SSeTe2Zn4 (#121) by PET-MAD-S 1.6 (machine-learned potential) -> shear modulus (Hill average) 27.17 GPa, Young's modulus (Hill average) 70.01 GPa, elastic constant C11 78.53 GPa, elastic constant C12 43.27 GPa, elastic constant C13 43.60 GPa, elastic constant C33 77.84 GPa
W2S2SeTe (P3m1), -3% biaxial strain in the (0001) plane by r2SCAN+D3(BJ) -> volume 19.2 Å³ per atom
LaRuSn (#129) by optB88-vdW -> density of states within about 0.2 eV of the Fermi level 0.989 states/eV per atom
Cs2AgBr7 (I4/mmm) by MS1 -> volume 39.3 Å³ per atom
Ti6Ga2P (P-62m) by MGGAC -> calculated band gap 0.00 eV
AgNaZn3O4 (Cm) by DFT (LDA) -> calculated band gap 0.00 eV
NPbScTi (#164), P-3m1 order with 17% unlike pairs by DFT (r2SCAN) -> density of states within about 0.4 eV of the Fermi level 0.503 states/eV per atom, energy relative to the P-3m1 order with 0% unlike pairs 7.175 meV/atom
F3FeH6O3 (#160) by DFT-PBEsol (remark: not the ground state; doubtful) -> mean electron effective mass 8.06 electron masses
AlIn2N6Sc3 (#6) by LAK -> volume 11.6 Å³ per atom
Al4CN2Se (#121) by SevenNet-l3i5 (machine-learned potential) -> formation energy -0.76 eV per atom
Cu4GeHg2S4Se4Si (#1), -0.8% biaxial strain in the (010) plane by DFT (r2SCAN) -> volume 21.0 Å³ per atom
Ga4HfTi2 (#71), at 16 GPa by r2SCAN+SOC -> density of states within about 0.2 eV of the Fermi level 0.379 states/eV per atom